First-principles data

We ran DFT-LDA on a CoPtAl2(110) slab (space group P4/mmm, #123) (6.4 Å thick layer) and found that its total magnetic moment per atom is 0.00 μ_B/atom.